elementary step CH2CC* + * → CHCC* + H* on Mo(110) by rev-vdW-DF2 => length of the breaking C-H bond in the transition state 1.44 Å, absolute value of the transition-state imaginary frequency, frozen slab 947 cm^-1, Bader charge on the adsorbate in the transition state (net) -1.73 e, E_ZPE(TS) − E_ZPE(IS) -0.16 eV
elementary step CH3C(C)CHC(CH3)CH2O* + * → CH3C(C)CHC(CH3)CHO* + H* on Ru(10-11) by rev-vdW-DF2 => length of the breaking C-H bond in the transition state 1.52 Å, absolute value of the transition-state imaginary frequency, frozen slab 820 cm^-1, Bader charge on the adsorbate in the transition state (net) -1.17 e, E_ZPE(TS) − E_ZPE(IS) -0.16 eV